Computed values

HSE06 on r2SCAN geometries predicts that an In atom (bonded to 5 O at 2.10 to 2.39 Å) in amorphous oxide with a metal composition of In:Ga:Zn = 3:2:1 (defect-free, quenched sample 8) (remark: such values missed their lab check, which had only other elements; a learned potential made the glass) has a quadrupole coupling constant C_Q of ¹¹⁵In of 171 MHz.